## amorphous Ga-Zn-O with Ga:Zn = 1:5, Zn atom (bonded to 4 O; 3.07 Å from the defect) at an O vacancy holding two H (charge 0; as two H on metals; the missing O was bonded to 1 Ga and 3 Zn; nearest metals Ga at 1.6 Å, Zn at 2.1 Å, Zn at 2.2 Å, Zn at 3.0 Å and Zn at 3.5 Å)
r²SCAN results
remark: not checked against measurements; a learned potential made the glass; includes a lasting rearrangement of the glass; with the core hole its sign may differ
Zn 1s binding energy shift in the initial-state approximation, relative to the Zn mean in the pristine film: -0.07 eV
initial-state chemical shift of the Zn 1s XPS binding energy from the same atom's defect-free value: -0.03 eV